[r²SCAN+rVV10] cubic Se3TeY4 [Pm-3m]: spectral reflectance R(λ) at 450 nm = 13 %, spectral reflectance R(λ) at 550 nm = 47 %, spectral reflectance R(λ) at 633 nm = 72 %, spectral reflectance R(λ) at 650 nm = 75 %
[r2SCAN meta-GGA] CaPdPtIn2 [P4/nmm]: spectral reflectance R(λ) at 450 nm = 51 %, spectral reflectance R(λ) at 550 nm = 65 %, spectral reflectance R(λ) at 633 nm = 69 %, spectral reflectance R(λ) at 650 nm = 69 %
[r2SCAN meta-GGA] Tc6PdPt [P-6m2]: spectral reflectance R(λ) at 450 nm = 69 %, spectral reflectance R(λ) at 550 nm = 65 %, spectral reflectance R(λ) at 633 nm = 64 %, spectral reflectance R(λ) at 650 nm = 64 %
[r2SCAN meta-GGA] orthorhombic Ca5Mg6Sc [Immm]: spectral reflectance R(λ) at 450 nm = 53 %, spectral reflectance R(λ) at 550 nm = 59 %, spectral reflectance R(λ) at 633 nm = 61 %, spectral reflectance R(λ) at 650 nm = 62 %